Q: What does r2SCAN+rVV10//rev-vdW-DF2 give for the elementary step CH₃C(CH₃)N* → CH₃C(CH₂)N* + H* at the Co/Si-terminated (100) surface of CoSi (remark: the same calculation in rev-vdW-DF2 missed its lab check; the slab's lower magnetic state isn't used)?
A: The ETS − EIS, with the adsorbed reactant as initial state is 1.07 eV.

Task: estimate the rev-vdW-DF2 result for the reaction SiH3SiH2* → SiH3* + SiH2* on Si-terminated NbSi2(10-12) (remark: this method missed its lab check; the surface itself rearranges; the barrier may be far too high, as the path may not begin at the reactant's lowest pose).
Answer: ETS − EIS, with the adsorbed reactant as initial state 0.84 eV

Q: What does RPBE//rev-vdW-DF2 give for the reaction cyclo[C(CCH)CCHCHCH]* → cyclo[C(C)CCHCHCH]* + CH* on Al/Ni-terminated NiAl(110)?
A: The ETS − EIS, with the adsorbed reactant as initial state is 1.73 eV.

Q: What does rev-vdW-DF2 give for CH₃CH₂NHCH₃* → CH₃CHNHCH₃* + H* on Ru(0001) (remark: this method missed its lab check)?
A: The ETS − EIS, with the adsorbed reactant as initial state is 0.55 eV and the saddle-point energy with respect to the gaseous reactant is -0.87 eV.

Q: What does optB88-vdW//rev-vdW-DF2 give for the reaction Co(acac)2* → Co(acac)* + acac* on Co(0001) (acac: acetylacetonate) (remark: the same calculation in rev-vdW-DF2 missed its lab check; it probably has a faster way to split; only an estimate, as no saddle converged)?
A: The ETS − EIS, with the adsorbed reactant as initial state is 1.38 eV and the saddle-point energy with respect to the gaseous reactant is -1.13 eV.

Task: estimate the RPBE//rev-vdW-DF2 result for cleavage of hydrogen from surface-bound SiH₂I, with SiHI and H both staying adsorbed, on C54-TiSi₂(111) terminated by silicon.
Answer: ETS − EIS, with the adsorbed reactant as initial state 0.27 eV

Q: What does RPBE//rev-vdW-DF2 give for Ir(111): H₂* → 2 H* (remark: a stray imaginary mode, so a lower structure may lie near; the saddle is mainly another motion than the bond's breaking)?
A: The ETS − EIS, with the adsorbed reactant as initial state is 0.16 eV and the saddle-point energy with respect to the gaseous reactant is 0.18 eV.

Q: What does RPBE//rev-vdW-DF2 give for *MoO(OH)Cl₂ → *MoO₂Cl₂ + *H on t-MoSi₂(112) (tetragonal phase, Si-terminated)?
A: The ETS − EIS, with the adsorbed reactant as initial state is 1.37 eV.

Q: What does RPBE//rev-vdW-DF2 give for cleavage of fluorine from surface-bound AlFI₂, with AlI₂ and F both staying adsorbed, on Al₃Ta(110) terminated by aluminum?
A: The ETS − EIS, with the adsorbed reactant as initial state is 0.66 eV and the saddle-point energy with respect to the gaseous reactant is -1.07 eV.

Q: What does RPBE//rev-vdW-DF2 give for the decomposition of surface-bound Ni(CH₂CHCH₂)(CH₂CHCH) to surface-bound Ni(CH₂CHCH₂) and CH₂CHCH on silicon-terminated NiSi₂(111)?
A: The ETS − EIS, with the adsorbed reactant as initial state is 0.19 eV.

Q: What does RPBE//rev-vdW-DF2 give for the reaction COOH* → CO* + OH* on Mo(110)?
A: The ETS − EIS, with the adsorbed reactant as initial state is 0.38 eV.

Task: estimate the RPBE//rev-vdW-DF2 result for CCHCHC(CH)CHC* → CCHCHC(C)CHC* + H* on Rh(111).
Answer: ETS − EIS, with the adsorbed reactant as initial state 0.30 eV

Task: estimate the RPBE//rev-vdW-DF2 result for the reaction Ti(CH3CH(CH3)O)2* → Ti(CH3CH(CH3)O)(CH3C(CH3)O)* + H* on N/Ti-terminated TiN(100) (remark: the barrier may be too low, as DFT didn't follow the whole path; the top lies below the separated reactants or products).
Answer: ETS − EIS, with the adsorbed reactant as initial state 0.88 eV

Task: estimate the r2SCAN+rVV10//rev-vdW-DF2 result for scission of chemisorbed SiClF₂ into adsorbed SiF₂ and adsorbed Cl on CsCl-type RuSi(110) with Ru/Si termination (remark: the same calculation in rev-vdW-DF2 missed its lab check).
Answer: ETS − EIS, with the adsorbed reactant as initial state 0.83 eV

Q: What does optB88-vdW//rev-vdW-DF2 give for the reaction CH2C* → CHC* + H* on Al/Co-terminated CoAl(110) (remark: the same calculation in rev-vdW-DF2 missed its lab check)?
A: The ETS − EIS, with the adsorbed reactant as initial state is 0.95 eV.

Task: estimate the r2SCAN+rVV10//rev-vdW-DF2 result for the reaction AlHCl2* → AlCl2* + H* on Ni(111) (remark: the same calculation in rev-vdW-DF2 missed its lab check; the saddle is mainly another motion than the bond's breaking).
Answer: ETS − EIS, with the adsorbed reactant as initial state 0.16 eV and saddle-point energy with respect to the gaseous reactant -1.97 eV

Q: What does rev-vdW-DF2 give for the reaction HMe-amd* → Me-amd* + H* on Al-terminated RuAl(100) (HMe-amd: N,N'-dimethylacetamidine, Me-amd: N,N'-dimethylacetamidinate) (remark: this method missed its lab check)?
A: The ETS − EIS, with the adsorbed reactant as initial state is 0.89 eV and the saddle-point energy with respect to the gaseous reactant is -1.08 eV.

Q: What does RPBE//rev-vdW-DF2 give for the reaction iPr-dad* → CH3CH(CH3)NCHCHNC(CH3)CH3* + H* on Ni/Si-terminated NiSi(111) (iPr-dad: 1,4-diisopropyl-1,4-diazabutadiene) (remark: the surface itself rearranges)?
A: The ETS − EIS, with the adsorbed reactant as initial state is 1.33 eV.

Task: estimate the r2SCAN+rVV10//rev-vdW-DF2 result for decomposition of adsorbed CHC to adsorbed CH and adsorbed atomic carbon on the Cu(111) surface (remark: the same calculation in rev-vdW-DF2 missed its lab check; the saddle has no imaginary mode on a rigid slab).
Answer: ETS − EIS, with the adsorbed reactant as initial state 2.86 eV

Q: What does optB88-vdW//rev-vdW-DF2 give for the elementary step C₂H₅* → C₂H₄* + H* at the Co/Si-terminated (110) surface of CoSi₂ (remark: the same calculation in rev-vdW-DF2 missed its lab check; the barrier may be too low, as DFT didn't follow the whole path)?
A: The ETS − EIS, with the adsorbed reactant as initial state is 0.88 eV.

Task: estimate the r2SCAN+rVV10//rev-vdW-DF2 result for the reaction AlCl2* → AlCl* + Cl* on Al-terminated Al3Ti(110) (remark: the same calculation in rev-vdW-DF2 missed its lab check).
Answer: ETS − EIS, with the adsorbed reactant as initial state 0.40 eV

Q: What does optB88-vdW//rev-vdW-DF2 give for the reaction CH3C(CH2)N* → CH2C(CH2)N* + H* on Al-terminated θ-CuAl2(001) (remark: the same calculation in rev-vdW-DF2 missed its lab check; the surface itself rearranges)?
A: The ETS − EIS, with the adsorbed reactant as initial state is 1.01 eV.

Task: estimate the RPBE//rev-vdW-DF2 result for the elementary step N(CH₃)₂* → CH₃NCH₂* + H* at the Al/Sc-terminated (111) surface of Al₃Sc.
Answer: ETS − EIS, with the adsorbed reactant as initial state 0.92 eV

Task: estimate the rev-vdW-DF2 result for cleavage of hydrogen from surface-bound SiH₃, with SiH₂ and H both staying adsorbed, on TaSi₂(10-12) terminated by silicon (remark: this method missed its lab check).
Answer: ETS − EIS, with the adsorbed reactant as initial state 0.17 eV